Calculated properties

Nb$_{2}$MoIn (I4/mmm) was studied in r2SCAN, where its net spin moment equals 0.00 μB/atom.
Cs$_{3}$BiS$_{3}$ (P2$_{1}$3) was studied in r2SCAN, where its net spin moment equals 0.00 μB/atom.
MgPdBi (P6$_{3}$/mmc) was studied in r2SCAN+rVV10, where its net spin moment equals 0.00 μB/atom.
CsBa$_{4}$Ge$_{5}$ (Cmcm) was studied in r2SCAN+rVV10 (remark: the magnetic order is undecided), where its net spin moment equals 0.04 μB/atom.